Crystal, Case, Method, Remark, Mean Ga 2p core-level binding-energy shift over 6 Ga sites (relative to the Ga mean in the defect-free film) [eV], Minimum Ga 2p core-level binding-energy shift over 6 Ga sites (relative to the Ga mean in the defect-free film) [eV], Ga 2p BE shift vs. the defect-free film's Ga mean (highest of 6 sites occupied by Ga) [eV]
a-InGaZnO4 obtained at a quenching rate of 3 K ps⁻¹, metal atom (of those within 4 Å) whose 1s level changes most at an O vacancy (charge +2), LAK ΔSCF on r2SCAN geometries, "not checked against measurements; a learned potential made the glass; without the cell's charged background, about 0.2 eV higher per unit of positive charge; some sites aren't minima in HSE06; some sites include a lasting rearrangement of the glass", 0.40, -0.44, 0.91